Computed values

Q: What does HSE06 give for a Lu_Hf center in polar orthorhombic HfO2 in Pca21 (charge +1, spin 1, about C1 symmetry, nucleus: O with 3 Hf at 2.13 to 2.27 Å and 1 O at 2.35 Å, 4.41 Å from the atom with the most spin) (remark: a lower, rearranged state exists; the electron may be partly the host's own)?
A: The p-orbital spin population in the atom's PAW sphere is 0.467 electrons.

Task: estimate the HSE06 result for Ga on Al's site next to Zn on Al's site in α-Al2O3 in R-3c (charge +1, spin 1, about C1 symmetry, nucleus: O with 3 Al at 1.89 to 2.03 Å and 1 Zn at 2.23 Å, with the most spin) (remark: HSE06, which gave the structure, may spread the hole too far).
Answer: p-orbital spin population in the atom's PAW sphere 0.510 electrons

Task: estimate the HSE06 result for the Na_i-Ge_Si associate in low quartz (SiO2) (charge 0, spin 1/2, about C1 symmetry, nucleus: O with 1 Si at 1.60 Å, 1 Ge at 1.91 Å and 1 Na at 2.41 Å, 1.91 Å from the atom with the most spin) (remark: this charge is never the stable one).
Answer: p-orbital spin population in the atom's PAW sphere 0.137 electrons

Task: estimate the HSE06 result for a Mn_Hf center in hafnon (HfSiO4) (charge +2, spin 5/2, about Cs symmetry, nucleus: O with 1 Si at 1.63 Å and 2 Hf at 2.14 to 2.24 Å, 5.12 Å from the atom with the most spin, mean of 2 alike).
Answer: p-orbital spin population in the atom's PAW sphere 0.046 electrons